| Formula | System | Method | Remark | Core-level Hf 4f7/2 binding-energy shift (relative to the substrate's own line) [eV] |
|---|---|---|---|---|
| bare monoclinic HfO2(-111) | surface Hf atom (bonded to 6 O, and to Cl of the adsorbate; 0.8 Å below the adsorbate-free surface's top heavy atom; one of 4 alike) beside reacted NbCl5 (split into Cl4Nb (on Hf and O) and Cl (on Hf)), coverage 0.76 per nm² | HSE06 ΔSCF on r2SCAN+rVV10 geometries | its lab check passed, but had no case like this; other products may be lower; less sure for a transition metal in a compound | 0.06 |